Calculated properties

compound & symmetry & case & method & remark & result \\
\hline
WMo$_3$S$_4$Te$_4$ & P$\bar{6}$m2 & - & rVV10 & - & calculated occupied-unoccupied gap 0.000 eV \\
Ca$_3$SiO & Pm$\bar{3}$m & substitutional Bi on the Si site (Bi$_\text{Si}$), 1 out of 7 & DFT (PBEsol) & - & calculated occupied-unoccupied gap 0.000 eV \\
Ba$_2$Lu$_2$O$_5$ & P4/mmm & substitutional Cl on the O site (Cl$_\text{O}$) (6-fold site), 1 out of 20 & TM & - & calculated occupied-unoccupied gap 0.000 eV \\
In$_2$GaPAs$_2$ & P1 & - & WC & - & calculated occupied-unoccupied gap 0.159 eV \\
CsMnO$_6$At & P312 & - & hybrid DFT (HSE06) & - & calculated occupied-unoccupied gap 2.068 eV; max. atomic spin moment m$_s$ 2.912 μ_B \\
CuGa$_3$As$_2$Se$_2$ & P$\bar{4}$m2 & substitutional S on the As site (S$_\text{As}$), 1 out of 8 & optB88-vdW & - & calculated occupied-unoccupied gap 0.000 eV \\
SrZrO3 & Pnma & C substituting for O (site 1 of 2), 1 in 24 & GAM & - & calculated occupied-unoccupied gap 0.892 eV \\
In$_4$GaAlAs$_6$ & C222 & substitutional Cd on the In site (Cd$_\text{In}$) (site 1 of 2), 1 out of 8 & DFT (PBEsol) & doubtful: it relaxed to a cell whose proportions differ from the given one's by over 8% & calculated occupied-unoccupied gap 0.000 eV \\
Cd5Zn3S3Se5 & P3m1 & Ga substituting for Cd (site 1 of 5), 5% Ga & DFT-LDA & - & calculated occupied-unoccupied gap 0.000 eV \\
cubic BaSi$_2$ & - & neutral Ag at an interstitial site (Ag$_\text{i}$), 48-atom simulation cell & hybrid DFT (HSE06) & doubtful: a missing or small moment may come from starting with too little spin, or none & calculated occupied-unoccupied gap 0.000 eV \\
KIBr$_2$ & R$\bar{3}$m & neutral Br-site vacancy (V$_\text{Br}$), 28-atom simulation cell & RS-DDH & - & calculated occupied-unoccupied gap 3.159 eV; total spin moment m$_s$ of the cell 1 μ_B; max. atomic spin moment m$_s$ 0.431 μ_B \\
ScTl$_2$BiSe$_4$ & P2/m & neutral Tl-on-Bi antisite (Tl$_\text{Bi}$), 32-atom simulation cell & hybrid DFT (HSE06) & - & calculated occupied-unoccupied gap 0.217 eV \\
In6P5Sb & P3m1 & neutral In vacancy (site 4 of 6), 36-atom cell & DFT (PBEsol) & doubtful: the moment doesn't fit the electron count, so bands are partly filled on this k-mesh & calculated occupied-unoccupied gap 0.000 eV \\
TaP & I41md & Nb substituting for Ta, 5.56% Nb & WC & - & calculated occupied-unoccupied gap 0.000 eV \\
GeAs$_2$Te$_4$ & R$\bar{3}$m & substitutional W on the Ge site (W$_\text{Ge}$), 1 out of 4 & r²SCAN+SOC & doubtful: the moment doesn't fit the electron count, so bands are partly filled on this k-mesh & calculated occupied-unoccupied gap 0.000 eV \\
W4SiSe7 & Cm & far pair & rVV10 & doubtful: the moment doesn't fit the electron count, so bands are partly filled on this k-mesh & calculated occupied-unoccupied gap 0.000 eV \\
PdGeS$_3$ & C2/m & substitutional Bi on the Ge site (Bi$_\text{Ge}$), 1 out of 6 & DD-r²SCANH & - & calculated occupied-unoccupied gap 1.087 eV; total spin moment m$_s$ of the cell 1 μ_B; max. atomic spin moment m$_s$ 0.258 μ_B \\
Cd3HgTe4 & I-42m & Al substituting for Cd (site 2 of 2), 1 in 15 & DFT-LDA & - & calculated occupied-unoccupied gap 0.000 eV \\
Mo$_2$RuTe$_4$ & P1 & neutral Te-site vacancy (V$_\text{Te}$) (site 3 of 8), 28-atom simulation cell & DFT (PBEsol) & - & calculated occupied-unoccupied gap 0.101 eV \\
scheelite-type YVO$_4$ & - & substitutional Pt on the vanadium site (Pt$_\text{V}$), 1 out of 4 & hybrid DFT (HSE06) & - & calculated occupied-unoccupied gap 1.344 eV; total spin moment m$_s$ of the cell 1 μ_B; max. atomic spin moment m$_s$ 0.423 μ_B \\
Bi$_2$Sb$_2$Te$_3$ & R$\bar{3}$m & neutral Te-on-Sb antisite (Te$_\text{Sb}$), 28-atom simulation cell & hybrid DFT (HSE06) & - & calculated occupied-unoccupied gap 0.000 eV \\
AgSn$_2$As$_3$ & Cc & substitutional In on the Sn site (In$_\text{Sn}$) (site 2 of 2), 1 out of 12 & DFT (PBEsol) & - & calculated occupied-unoccupied gap 0.000 eV \\
Sc$_2$SSe$_2$ & Immm & substitutional As on the Se site (As$_\text{Se}$), 4.17% As doping & hybrid DFT (HSE06) & doubtful: the cells may be in different spin or electronic states, so their differences needn't come from the stated change & calculated occupied-unoccupied gap 0.000 eV \\
K2RuF2Cl4 & C2/m & Rb dopant on a K site, site fraction 1/8 & HSE12 & - & calculated occupied-unoccupied gap 2.861 eV; total spin moment m$_s$ of the cell 8 μ_B; max. atomic spin moment m$_s$ 1.372 μ_B \\